* HfTi2NiPd3As4 (Pm): r²SCAN ΔHf -0.77 eV atom⁻¹
* Ni5SiTe2 (I4/mmm): r2SCAN+rVV10 ΔHf -0.34 eV atom⁻¹